First-principles data

According to r2SCAN+rVV10, a free-standing (101) film of 8 cation layers cut from polar orthorhombic (Pca21) Hf0.5Zr0.5O2 (polar axis c, Hf and Zr in alternate planes, at -1.5% biaxial strain, bare, faces named by its polarization as cut) (remark: not checked against measurements) has a bulk stress σxx at the same strain (x along the 4.96 Å in-plane cell edge, tension positive) of -6.52 GPa, an in-plane σ_bulk perpendicular to the 4.96 Å cell edge at the same strain (σ > 0 in tension) of -5.91 GPa and a magnitude of the in-plane shear stress along the 4.96 Å cell edge in the bulk crystal at the same strain of 0.06 GPa.